Computed values

Task: estimate the r2SCAN result for an O atom (neighbours Zn at 1.90 Å (which has 4 O), In at 2.03 Å (5 O), In at 2.12 Å (3 O); 3.9 Å from the defect) at an O vacancy holding one H (charge 0; as H on metal; the missing O was bonded to 2 Ga and 1 Zn; nearest metals Ga at 1.8 Å, Ga at 1.8 Å, In at 3.0 Å, Zn at 3.1 Å and Zn at 4.0 Å) in underdense amorphous InGaZnO₄ of density 5.24 g/cm³ (remark: not checked against measurements; a learned potential made the glass; this form is never the stable one in HSE06).
Answer: isotropic ¹⁷O hyperfine constant a_iso -56.7 MHz, principal ¹⁷O hyperfine coupling constant of smallest magnitude -45.6 MHz, oxygen-17 principal hyperfine parameter A of intermediate magnitude -46.2 MHz and principal ¹⁷O hyperfine coupling constant of largest magnitude -78.4 MHz